Computed values

We ran r²SCAN on the 13 non-hydroxyl O atoms (those within 4 Å of the defect) at interstitial H (charge +1; as a hydroxyl; nearest metals In at 2.6 Å, Ga at 2.6 Å, Ga at 2.7 Å, In at 2.9 Å and In at 2.9 Å) in amorphous indium-gallium oxide (3:1 In:Ga) (remark: not checked against measurements; a learned potential made the glass; without the cell's charged background, about 0.2 eV higher per unit of positive charge) and found that its initial-state contribution to the mean oxygen 1s binding-energy shift from the same atoms in the absence of the defect is 0.17 eV.

We ran r2SCAN+rVV10 on perovskite SrZrO3 with 2 Ga for Zr and 1 O vacancy in 8 formula units (lowest arrangement found, stress-free, space group Amm2) (remark: not checked against measurements) and found that its average Sr bond length is 2.707 Å, its smallest nearest-neighbor distance around Sr is 2.454 Å, its ECN of Sr is 8.4, its maximum Sr displacement from the ideal position is 0.18 Å, its average Zr bond length is 2.086 Å and its smallest nearest-neighbor distance around Zr is 2.057 Å.